Simulation summary

- low-density amorphous InGaZnO₄ (5.53 g/cm³), O vacancy holding one H (charge 0; with one electron trapped on metals): r²SCAN (remark: not checked against measurements; a learned potential made the glass; such forms are almost never the stable ones; most sites may ionize in a larger cell; some sites aren't minima in HSE06) rms width of the whole ESR spectrum from In, Ga and H hyperfine splittings (mean of 26 sites) 415.2 mT, σ of the entire EPR pattern (In, Ga and H hfs), min of 26 sites 55.9 mT, square root of the second central moment of the full In, Ga and H EPR hyperfine pattern, maximum over 26 sites 882.0 mT, site-to-site variability (1σ) of the overall EPR envelope width, taken as a standard deviation, from In, Ga and H hyperfine structure (26 sites) 216.3 mT